pristine (010) facet of β-phase Ga2O3, surface Ga atom (bonded to 3 O, and to O of the adsorbate; 0.1 Å above the adsorbate-free surface's top heavy atom) beside intact adsorbed hexafluoroacetylacetone (enol), at a coverage of 0.73/nm² / HSE06 ΔSCF on r2SCAN+rVV10 geometries (remark: its lab check passed, but had no case like this; the surface is metastable, as it has a lower form; at best metastable, as a reacted form is lower; a bond of the surface opens) / Ga 2p3/2 CLS relative to the substrate component 0.47 eV
amorphous InGaZnO4 with a surface OH density of 6.9 nm⁻², surface Ga atom (bonded to 4 O, and to O of the adsorbate; 1.1 Å below the adsorbate-free surface's top heavy atom) beside the adsorbed product of the step O-MoF5* + H2O → O-MoF4(OH)* + HF (earlier: MoF6 binds at O-H and loses F as HF), at a coverage of 0.86/nm² / r2SCAN ΔSCF on r2SCAN+rVV10 geometries (remark: its lab check passed, but had no case like this; one small patch, and a learned potential made the glass; the surface is metastable, as it has a lower form; the product may have lower forms) / Ga 2p3/2 CLS relative to the substrate component 0.52 eV / ΔBE_initial(Ga 2p3/2) vs. substrate peak 0.05 eV / screening component of the substrate-referenced gallium 2p3/2 binding-energy shift 0.47 eV